Simulation summary

According to r2SCAN on HSE06 geometries, Cu_i in α-quartz silicon(IV) oxide (P3221) (charge 0, spin 1/2, about C2 symmetry, nucleus: O with 2 Si at 1.60 to 1.64 Å, 3.56 Å from the atom with the most spin, mean of 2 alike) (remark: this charge is never the stable one; in a test radical the isotropic part was over 25% off the all-electron value) has a ¹⁷O isotropic hyperfine coupling constant of -9.60 MHz and a ¹⁷O dipolar hyperfine coupling T (A∥ = a_iso + 2T) of -1.70 MHz.
At the PBEsol on HSE06 geometries level, C_O in m-hafnium(IV) oxide (charge -1, spin 1/2, on the O site with 4 Hf at a mean 2.20 Å, about C1 symmetry, nucleus: O with 4 Hf at 2.15 to 2.22 Å, 2.69 Å from the atom with the most spin) (remark: this charge is never the stable one) shows a ¹⁷O isotropic hyperfine coupling constant of -7.82 MHz, a ¹⁷O dipolar hyperfine coupling T (A∥ = a_iso + 2T) of -5.68 MHz, an oxygen-17 quadrupole coupling constant (QCC) of -0.69 MHz and a Voronoi spin population of the atom of 0.037 electrons.